DFT results

## 4H-SiC [P63mc], C on Si's site next to O on C's site, 4H polytype, charge +1, Cs symmetry
RPBE at r2SCAN's lattice results
mean distance from C to 3 C neighbours (for the defect's C): 1.564 Å
mean distance from O to 3 Si neighbours (for the defect's O): 1.845 Å